We ran r2SCAN on orthorhombic boron sulfide (Cmc2_1, orthorhombic) (uniaxial [100] strain of +0.5%) and found that its length of lattice vector a is 9.630 angstrom, its b lattice parameter is 5.666 angstrom, its c is 5.285 angstrom, its mass per unit volume is 2.713 g/cm3, its nearest-neighbor distance averaged over all atoms is 1.899 angstrom and its d_min(B–first shell) is 1.870 angstrom. In experiments on unstrained B2S3 (phase not stated), the density is 1.93 g/cm³. When monoclinic Al4Sb3As (P2_1, monoclinic) is calculated with r2SCAN, the average nearest-neighbor distance around As (CN = 4) is 2.536 angstrom and the average nearest-neighbor distance around Sb (CN = 4) is 2.690 angstrom.